According to PBEsol, the band of the O-H stretch of hydrogen-bonded OH bonded to Si (the lower in wavenumber of 2 such; one mode per cell) at the reacting site after the step O-H* + SiMe3(NMe2) → O-SiMe3* + HNMe2 on α-quartz SiO2(0001) with 9.7 geminal silanols per nm² (1.4 nm² cell) (remark: such values missed their lab check in r2SCAN+rVV10; the product may have lower forms) has a harmonic vibrational wavenumber ν̃ of 3008 cm⁻¹.